Computed values

r²SCAN with HSE06 band edges run on K2TiO3 (potassium metatitanate) (Cmcm), K-site Tm (remark: further charges may be stable) finished: unpaired electrons outside 4f shells (charge 0) = 2
r²SCAN with HSE06 band edges run on VCu2RbS4 (Ama2), Cu-site Dy, 4b site (0.25, 0.4, 0.25) (remark: further charges may be stable) finished: unpaired electrons outside 4f shells (charge 0) = 2
r²SCAN with HSE06 band edges run on hexagonal yttrium oxysulphide, Y-site Gd finished: unpaired electrons outside 4f shells (charge 0) = 0.00, unpaired electrons outside 4f shells (charge -1) = 1